perovskite SrTiO3 with 1 La for Sr and 1 Al for Ti in 4 formula units, lowest arrangement found, (110) film at +2% biaxial strain, space group P1, pseudocubic axes a ≤ b
functional: DFT (LDA)
remark: the same calculation in r2SCAN+rVV10 missed its lab check; functionals disagree on how polar it is; for one orientation of the dopants; the cell is polar, so this may be a frozen ferroelectric's response; r2SCAN+rVV10 missed a lab check of how strain shifts anatase's soft mode; omits the quantum motion that keeps real SrTiO3 non-polar
soft TO mode frequency for E ∥ a: 81 1/cm
soft-mode wavenumber along b: 68 1/cm
frequency of the soft mode polarized along c: 130 1/cm
fraction of the a-axis ionic permittivity due to the soft mode: 0.48
relative contribution of the soft mode to the lattice dielectric constant along b: 0.18
soft-mode dielectric strength normalised to the sum over all polar phonons (E ∥ c): 0.43

Co(cyclo[CCHCHCHCH])(CO)2 adsorbed on Si-terminated CoSi2(111) precovered with 1.3 Co(Cp) per nm², cell cross-section 1.49 nm^2
functional: rev-vdW-DF2
remark: this method missed its lab check on clean surfaces; an adsorbed state may be short-lived
shift in adsorption energy vs. the clean surface (positive if weaker): -0.01 eV